Calculated properties

With r²SCAN, we obtain for orthorhombic zinc metagermanate (ZnGeO3) (Amm2, no. 38) (uniaxial ε_[010] = +3%, ε⊥ = 0) a theoretical band gap of 1.9 eV.

With HSE06, we obtain for trigonal Lu3N2 (P-3m1, no. 164) a mean density of states in a window of roughly ±0.2 eV centred on EF of 0.246 states/eV per atom.

With r²SCAN+SOC, we obtain for trigonal Hf3C2N (P-3m1, no. 164) a mean density of states in a window of roughly ±0.2 eV centred on EF of 0.148 states/eV per atom.

With r²SCAN, we obtain for tetragonal Al5Ni4Cu (P4/mmm, no. 123) a mean density of states in a window of roughly ±0.2 eV centred on EF of 0.369 states/eV per atom.